Q: What does GLLB-SC give for Zn2SSe (space group P-4m2) (+1% biaxial strain in the (001) plane)?
A: The hole mass (harmonic mean over directions) is 0.333 m_e.

Task: estimate the PBE result for Pb2SSe (space group R3m).
Answer: hole mass (harmonic mean over directions) 0.602 m_e

Task: estimate the WC result for 2H-aluminum phosphide.
Answer: hole mass (harmonic mean over directions) 0.456 m_e

Q: What does BLYP give for CaSrZr2O6 (calcium strontium zirconium oxide) (space group P4/mmm) (remark: doubtful)?
A: The hole mass (harmonic mean over directions) is 1.345 m_e.

Q: What does PBE give for Hg2Pb2S3Se (space group P3m1) (at 3 gigapascals)?
A: The hole mass (harmonic mean over directions) is 0.261 m_e.

Task: estimate the vdW-DF-cx result for tetragonal lead titanate (space group P4mm) (under biaxial strain of -2.4% in the (110) plane).
Answer: hole mass (harmonic mean over directions) 0.534 m_e

Task: estimate the PBE+U result for zinc silicon nitride (space group P21/c) (remark: doubtful).
Answer: hole mass (harmonic mean over directions) 1.171 m_e

Task: estimate the r²SCAN result for Mg5PbS3Se3 (space group Cm) (remark: doubtful).
Answer: hole mass (harmonic mean over directions) 1.174 m_e

Task: estimate the LDA result for GeSiO4 (space group I-4m2).
Answer: hole mass (harmonic mean over directions) 2.488 m_e

Task: estimate the PBEsol result for Hf2TiO6 (hafnium titanium oxide) (space group I4/mmm) (at 4 gigapascals) (remark: doubtful).
Answer: hole mass (harmonic mean over directions) 0.663 m_e

Q: What does r2SCAN+D3(BJ)-ATM give for AlB3N4 (space group Imm2) (remark: doubtful)?
A: The hole mass (harmonic mean over directions) is 1.135 m_e.

Q: What does optB86b-vdW give for NaSb2NbO6 (space group P4mm)?
A: The hole mass (harmonic mean over directions) is 1.132 m_e.

Task: estimate the LDA result for PbCd5S2Se4 (space group Cm) (-1.5% uniaxial strain along [010]) (remark: doubtful).
Answer: hole mass (harmonic mean over directions) 0.783 m_e

Q: What does r²SCAN give for cristobalite-type BPO4 (space group I-4) (remark: doubtful)?
A: The hole mass (harmonic mean over directions) is 3.662 m_e.

Q: What does PBE give for MgCdSn2O6 (magnesium cadmium tin oxide) (space group R3) (at 8 gigapascals)?
A: The hole mass (harmonic mean over directions) is 2.229 m_e.

Q: What does PBE give for CdHgIn2Al2O8 (space group Pm) (-0.8% biaxial strain in the (001) plane) (remark: doubtful)?
A: The hole mass (harmonic mean over directions) is 2.609 m_e.

Q: What does LDA+U give for AuSe2NbO7 (space group Cmcm)?
A: The hole mass (harmonic mean over directions) is 1.181 m_e.

Q: What does rev-vdW-DF2 give for SnGeS2 (space group Pmn21) ([001]–[010] shear strain: +1.5%)?
A: The hole mass (harmonic mean over directions) is 0.334 m_e, the energy relative to the unstrained cell is 0.388 meV/atom and the shear stress is 0.358 GPa.

Task: estimate the PBE result for Sn3ZnO4 (tin zinc oxide) (space group Amm2).
Answer: hole mass (harmonic mean over directions) 0.792 m_e

Q: What does r²SCAN give for rock-salt cesium fluoride (space group Fm-3m)?
A: The hole mass (harmonic mean over directions) is 1.825 m_e.

Q: What does PBE give for BiAlO3 (bismuth aluminum oxide) (space group I4/mcm) (at the lattice parameters of InAlO3)?
A: The hole mass (harmonic mean over directions) is 1.084 m_e.

Task: estimate the PBE result for ZrMoO5 (zirconium molybdenum oxide) (space group Pm) (under biaxial strain of -1% in the (010) plane).
Answer: hole mass (harmonic mean over directions) 1.974 m_e, energy relative to the unstrained cell 2.976 meV/atom and mean in-plane stress, positive in tension -3.155 GPa

Q: What does r²SCAN give for Mg5SSe3Te (space group Imm2) (remark: doubtful)?
A: The hole mass (harmonic mean over directions) is 0.711 m_e.

Q: What does WC give for BiNbO4 (space group P-4m2)?
A: The hole mass (harmonic mean over directions) is 0.636 m_e.